First-principles data

According to r2SCAN+rVV10, BiNb₂S₄ in R3̄m has a magnetic moment of 0.0 μB/atom.
At the r²SCAN level, Ti₇InAl₂B₈Sb in P3m1 shows a magnetic moment of 0.0 μB/atom.